Calculated properties

Formula	Symmetry	Case	Method	S (undoped, T = 300 K) [μV/K]
TiMoTeSeS2	P-3m1, trigonal	temperature: 300, bands: hse06	Boltzmann transport at a constant relaxation time (r²SCAN's bands fitted to HSE06's, with spin-orbit coupling)	-130
BaSnSb2	I-42d, tetragonal	temperature: 300, bands: hse06	Boltzmann transport at a constant relaxation time (r²SCAN's bands fitted to HSE06's, with spin-orbit coupling)	-21